Calculated properties

Calculations on Y6Si5 (space group Ibam) with r²SCAN yield an Y 4d electron count per atom (filled states) of 2.0, an occupied Y 4d band center relative to the Fermi level of -1.90 eV, a Si 3p electron count per atom (filled states) of 3.1 and an occupied Si 3p band center relative to the Fermi level of -1.65 eV.
Calculations on Sc7Rh3 (space group P63mc) with r²SCAN yield a formation enthalpy of -0.64 eV/atom.